1. interstitial H at the Σ7 (321)[-111] symmetric tilt grain boundary in CsCl-type RuAl, solute coverage 1.0 atoms/nm²: r2SCAN meta-GGA (remark: not checked against measurements) segregation energy relative to the equivalent site in bulk RuAl (negative if bound), most stable site -0.45 eV